Relaxed structures from a DFT study of the aqueous cleavage of the Si-Si bond of SiH2(SiH3)-SiH3 (a cluster model of silicon) by HF2⁻; 1 further explicit water

They can include metastable forms and fragments. Learned potentials proposed many of the starting structures.

The reactants' complex (2 F, 11 H, 1 O and 3 Si atoms, charge -1, singlet), relaxed in B3LYP-D4 in a continuum of water:
17
pbc="F F F"
Si -0.557 -0.218 1.663
Si -0.203 -1.659 -0.155
Si 2.091 -1.803 -0.63
F -2.495 3.298 0.944
F -1.986 1.929 -0.832
O 0.487 1.796 -1.713
H -2.003 0.022 1.906
H 0.123 1.084 1.445
H 0.023 -0.841 2.884
H -0.943 -1.19 -1.357
H -0.71 -3.016 0.194
H 2.656 -0.451 -0.88
H 2.347 -2.649 -1.826
H 2.808 -2.401 0.528
H -0.433 1.838 -1.345
H 1.051 1.605 -0.949
H -2.256 2.657 0.123

The products' complex (2 F, 11 H, 1 O and 3 Si atoms, charge -1, singlet), relaxed in B3LYP-D4 in a continuum of water:
17
pbc="F F F"
Si 1.069 0.165 -1.577
Si -0.708 -1.355 -1.306
Si 1.096 0.113 2.425
F -1.822 0.086 -1.565
F 0.347 -2.743 -1.068
O -2.316 2.007 0.237
H 1.005 0.828 -2.914
H 0.991 1.265 -0.572
H 2.434 -0.425 -1.457
H -1.341 -1.994 -2.493
H -1.339 -1.553 0.027
H 1.136 -0.422 3.81
H 2.063 1.231 2.303
H 1.457 -0.963 1.472
H -1.686 1.865 0.959
H -0.271 0.603 2.129
H -2.115 1.291 -0.408

An intermediate (2 F, 11 H, 1 O and 3 Si atoms, charge -1, singlet), relaxed in B3LYP-D4 in a continuum of water:
17
pbc="F F F"
Si 2.212 0.27 0.862
Si 0.684 -1.446 0.404
Si -0.48 -1.375 -1.627
F -3.602 2.229 -0.288
F -0.768 -0.366 1.257
O -1.248 1.921 0.253
H 3.32 -0.232 1.729
H 2.854 0.707 -0.413
H 1.68 1.496 1.52
H 0.332 -2.446 1.45
H 1.809 -2.314 -0.238
H -0.855 -2.754 -2.065
H -1.73 -0.564 -1.663
H 0.417 -0.836 -2.691
H -1.06 1.024 0.674
H -2.632 2.101 -0.05
H -0.935 2.584 0.887
